| crystal | space group | case | functional | remark | substitution energy E_sub [eV] |
|---|---|---|---|---|---|
| PtSrAs | I41md | point defect K_Sr, 1 in 10 | HSE06 | doubtful: it includes the strain energy of another functional's geometry | 2.29 |
| Cr2Ag2SiS6 | C2/m | point defect P_S (3-fold site), 1 in 18 | PBEsol | not the ground state | 1.23 |
| Al3CoRhIr | P4mm | point defect Ag_Ir, 1 in 4 | r2SCAN | - | 2.44 |
| lanthanum aluminum germanide (LaAlGe) | P63/mmc | point defect Hf_La (site 1 of 2), 1 in 12 | PBEsol | - | 2.03 |
| HfGeSiN4 | Cm | point defect Sn_Hf (6-fold site), 1 in 4 | HSE06 | doubtful: it includes the strain energy of another functional's geometry | 4.49 |
| ordered Zr0.5Ti1.5C | P-3m1 | point defect N_C (next to 6 Ti), 1 in 12 | r2SCAN | - | -2.00 |
| Cu4IrHf | F-43m | point defect Co_Ir, 1 in 4 | MACE-MPA-0 (machine-learned potential) | - | 1.27 |
| AuNi3Sr2Sb4 | C222 | point defect As_Sb (site 1 of 3), 1 in 12 | optB88-vdW | doubtful: it includes the strain energy of another functional's geometry | -0.39 |
| Mg3Cd2ZnS6 | P3m1 | Ga substituting for Zn, 1 in 4 | PET-OMat-S+D3(BJ) (machine-learned potential) | - | 0.67 |
| HHgOF | P212121 | point defect S_O, 1 in 8 | rVV10 | - | 1.25 |
| scandium(III) telluride (Sc2Te3) | P-1 | point defect Y_Sc (site 2 of 5), 1 in 16 | PBEsol | - | -0.32 |
| MnAg2GeS4 | I-4 | point defect As_S, 1 in 16 | PBEsol | - | 1.38 |